DFT results

formula & case & theory & result \\
\hline
gaseous InCl(OEt) & name: chloro(ethoxo)indium & ωB97X-D3(BJ) & In-Cl distance 2.344 Å; In-O distance 2.000 Å; Cl-In-O angle 114 degrees \\
gaseous [InCl2(OH)]2 & - & PBE0-D3(BJ) & In-Cl distance (centre to ligand) 2.303 Å; In-O distance (centre to ligand) 2.123 Å; intrinsic atomic orbital charge on the central In 1.14 e; Bader charge on the central In 1.78 e; distance between the two central atoms 3.287 Å \\
gaseous InCl3(py)⁻ & doublet, anion of: trichloro(pyridine)indium & ωB97X-D3(BJ) & In-Cl distance (center to ligand) 2.365 Å; In-N distance 2.087 Å; smallest Cl-In-Cl angle 109 degrees; largest Cl-In-Cl angle 113 degrees; smallest Cl-In-N angle 107 degrees; largest Cl-In-N angle 112 degrees \\
activated complex through which InCl$_{3}$ and Si$_{2}$H$_{6}$ exchange ligands in the gas phase to form InHCl$_{2}$ and SiH$_{3}$SiH$_{2}$Cl & singlet-state reaction & ωB97X-D3(BJ) & In-Cl distance (breaking bond) 2.45 Å; In-Cl Mayer bond order (breaking bond) 0.55; Si-H distance (breaking bond) 1.76 Å; Si-H Mayer bond order (breaking bond) 0.44; In-H distance (forming bond) 1.82 Å; In-H Mayer bond order (forming bond) 0.48 \\
gaseous [InCl2(NH2)]2 & - & PBE0-D3(BJ) & In-Cl distance (centre to ligand) 2.320 Å; In-N distance (centre to ligand) 2.184 Å; intrinsic atomic orbital charge on the central In 1.04 e; Bader charge on the central In 1.67 e; distance between the two central atoms 3.238 Å \\
gaseous InCl2(Me-amd) & name: dichloro(N,N'-dimethylacetamidinato)indium & ωB97X-D3(BJ) & In-Cl distance (center to ligand) 2.317 Å; In-N distance (center to ligand) 2.158 Å; Cl-In-Cl angle 116 degrees; smallest Cl-In-N angle 116 degrees; largest Cl-In-N angle 118 degrees; N-In-N angle 62 degrees \\
gaseous InClI & name: chloroiodoindium & ωB97X-D3(BJ) & In-Cl distance 2.342 Å; In-I distance 2.646 Å; Cl-In-I angle 119 degrees \\
saddle point for the gas-phase InCl$_{3}$ + SiHCl$_{3}$ → In(SiCl$_{3}$)Cl$_{2}$ + HCl silylation reaction & singlet-state reaction & ωB97X-D3(BJ) & In-Cl distance (breaking bond) 2.56 Å; In-Cl Mayer bond order (breaking bond) 0.53; H-Si distance (breaking bond) 1.90 Å; H-Si Mayer bond order (breaking bond) 0.32; In-Si distance (forming bond) 2.73 Å; In-Si Mayer bond order (forming bond) 0.49 \\